First-principles data

Cs6U5O12(AsO4)4 (space group P-1); r2SCAN shifted to the HSE06 gap + SOC; RI at 589 nm (vibration direction 30° from b): 1.76; n (λ = 589 nm, E at 44° to c): 1.78; n(589 nm) at 23° from the a axis: 1.83